crystal & symmetry & functional & remark & Debye temperature (elastic) [K] & measured \\
\hline
Mg$_2$Ge (magnesium germanide) & Pnma, #62 & PET-OMAD-S (machine-learned potential) & - & 310.6 & Mg2Ge (Fm-3m): Debye temperature = 363 K (300 K) \\
Zn$_2$CdMg$_2$O$_5$ & I$\bar{4}$m2, #119 & HISS & - & 426.5 & - \\
Pd$_2$GeSi & Pmc2$_1$, #26 & PBEsol & - & 363.5 & - \\
In$_2$HgCdF$_{10}$ & P$\bar{1}$, #2 & r²SCAN & - & 206.2 & - \\
Ga$_2$NiRh$_3$ & P$\bar{3}$m1, #164 & PBEsol & - & 367.5 & - \\
ZnBAlS4 & I-4 & PBEsol & - & 419.5 & - \\
SnCdMg$_2$S$_4$ & R3m, #160 & PBEsol & - & 360.7 & - \\
SrNb$_2$O$_6$ (strontium metaniobate) & C2/m, #12 & MACE-MPA-0+D3(BJ) (machine-learned potential) & - & 407.1 & - \\
SnZnPb$_2$Se$_4$ & P2/m, #10 & PBEsol & - & 200.3 & - \\
NbTa$_2$Si$_2$ & P4/mbm, #127 & PET-OMat-S (machine-learned potential) & - & 391.7 & - \\
In$_2$SeI$_4$ & I4/mmm, #139 & optB88-vdW & - & 113.3 & - \\
InBaSr$_2$ & P4mm, #99 & PBEsol & - & 146.4 & - \\
BaLa3 & P4/mmm & BEEF-vdW & - & 135.9 & - \\
Co4Pd3Pt & I4/mmm & EAM (force field) & - & 333.3 & - \\
AgYP & P$\bar{6}$m2, #187 & HISS & - & 300.8 & - \\
LiNaSeO$_4$ & I$\bar{4}$, #82 & LDA & doubtful: it relaxed to a cell whose proportions differ from the given one's by over 8% & 189.7 & - \\
IrCoTa$_2$Zr$_2$Si$_4$ & C222, #21 & r²SCAN & doubtful & 298.8 & - \\
MgZn7SSe7 & P3m1 & PBEsol & - & 269.2 & - \\
Al$_3$GaInP$_5$ & Imm2, #44 & MACE-MPA-0+D3(BJ) (machine-learned potential) & - & 420.4 & - \\
MgCd2Hg2O5 & P1 & MACE-MPA-0 (machine-learned potential) & - & 212.0 & - \\
AlNiRuMg & F$\bar{4}$3m, #216 & PBEsol & - & 508.4 & - \\
TaNb5N3 & Cm & PBEsol & - & 539.6 & - \\
Ga3BP4 & Pmm2 & GFN1-xTB (tight binding) & - & 428.1 & - \\
TiIrRuGe & I-4m2 & HSE06 & - & 423.3 & - \\